DFT results

formula  symmetry  theory  result
C14H12Cl2Cu2N6  C2/c  r2SCAN+rVV10  NN C–H separation 1.08 Å; shortest N–N distance 1.31 Å; NN C–N separation 1.36 Å; NN Cu–N separation 1.94 Å; NN Cu–Cl separation 2.36 Å
SrMgPd  Pnma  DFT-r2SCAN  NN Mg–Pd separation 2.77 Å; NN Sr–Pd separation 3.21 Å
cesium sodium lutetium arsenide (Cs2NaLuAs2)  Ibam  r2SCAN+rVV10  NN Lu–As separation 2.77 Å; NN Na–As separation 3.04 Å; NN Cs–As separation 3.72 Å
sodium lithium osmium bromide (NaLiOsBr6)  P-31c  r2SCAN+rVV10  NN Os–Br separation 2.49 Å; NN Li–Br separation 2.67 Å; NN Na–Br separation 2.92 Å